crystal	space group	functional	remark	lowest Γ-point phonon frequency excluding acoustic modes (imaginary reported as negative) [1/cm]
tetragonal Y2RePt3Si4	P-4m2, #115	SevenNet-0 (machine-learned potential)	-	48.68
rhombohedral HgSbP	R3m, #160	SevenNet-0 (machine-learned potential)	doubtful: it relaxed to a cell whose proportions differ from the given one's by over 8%	16.23
Nb2CrFe3	P63/mmc	PBEsol	-	99.28
tetragonal Mn2NiPd	P4/nmm, #129	r2SCAN	not the ground state; doubtful: it relaxed to a cell whose proportions differ from the given one's by over 8%	80.48
WCo7	Fm-3m	EAM (force field)	-	43.32
tetragonal MnCo3Ni12	P4/mmm, #123	MEAM (force field)	-	82.36
RbCoO2	P63/mmc	PBEsol	-	78.11
monoclinic KSiN5O2	P21/c, #14	PBEsol	-	18.98
cubic TiMnFe4	F-43m, #216	SevenNet-0 (machine-learned potential)	-	97.63
Pt2ZnSi2	C2/m	LDA	-	53.58
monoclinic IrCo2NiGe4	Pm, #6	MACE-MPA-0 (machine-learned potential)	-	89.07
cubic Lu3TlC	Pm-3m, #221	PBEsol	-	78.52